Computed values

GeSeS (space group P21/c, monoclinic) / r²SCAN+D4 / computed least direct gap 2.33 eV
defect chalcopyrite CdGa2Se4 (space group I-4, tetragonal) / HSE06 hybrid DFT / computed least direct gap 2.44 eV / computed band gap with spin-orbit coupling 2.29 eV [measured: smallest direct gap = 2.43 eV (optical absorption), band gap = 2.43 eV (single crystal, photoelectric measurements)]